| Compound | Symmetry | System | Method | Remark | Result |
|---|---|---|---|---|---|
| Co2 Pd1 | Immm | biaxially strained by +3% in the (001) plane | PW91 | - | magnetic moment 1.3 Bohr magnetons per atom |
| ilmenite sodium bismuthate | R-3 | at p = 3 GPa | HSE06@PBE | - | calculated direct gap E_g,dir 2.657 eV |
| Co3 Ru1 Si8 | Cmmm | - | DFT-PBEsol | - | atomic volume 13 Å3/atom |
| Ge2 N4 Si1 | P21/m | - | mBJ | - | calculated direct gap E_g,dir 4.335 eV |
| S1 Se1 Sn2 | - | two-dimensional structure | PET-OMat-S (machine-learned potential) | - | formation energy from the elements -0.4 eV per atom |
| Cd4 S1 Sn1 Te4 | R3m | - | DFT (LDA) | - | atomic volume 26 Å3/atom |
| Cd6 S5 Se1 | P3m1 | - | PET-MAD-S 1.6 (machine-learned potential) | - | atomic volume 26 Å3/atom |
| nickeline (nickel arsenide) | - | biaxially strained by -1% in the (10-10) plane | PET-OMat-S (machine-learned potential) | without LO-TO splitting | highest optical phonon frequency at Γ 284 cm^-1 |
| silver chromium disulfide | R3m | biaxially strained by +2% in the (0001) plane | DFT-PBE | - | magnetic moment 0.8 Bohr magnetons per atom |
| As1 Ca3 N1 | Pm-3m | - | MACE-MPA-0 (machine-learned potential) | - | longitudinal wave velocity of the polycrystalline aggregate 6.271 km s⁻¹; transverse sound velocity v_t of the polycrystalline aggregate 3.798 km s⁻¹; Debye characteristic temperature from elastic data 448.4 K |
| V2Sn2S7Se | P3m1 | -2% uniaxial strain along [11-20] | PBE+D3(BJ) | - | atomic volume 20 Å3/atom |
| Ge1 O6 Si2 | C2 | -4.5% equibiaxial strain in (001), other strain components zero | DFT-PBEsol | - | strain energy 15.65 meV per atom; average in-plane stress (tensile positive) -4.582 GPa |